Computed values

adsorbed Br atom on amorphous Al<sub>2</sub>O<sub>3</sub> (7.2 OH/nm²), adsorbate loading of 0.90 per nm²; HSE06-D3//r2SCAN+rVV10 (remark: not checked against measurements; one small patch, and a learned potential made the glass; the surface is metastable, as it has a lower form); E<sub>ad</sub> (negative values indicate attraction to the surface) -0.87 eV; adsorption energy with respect to 1/2 Br<sub>2</sub>(g) 0.29 eV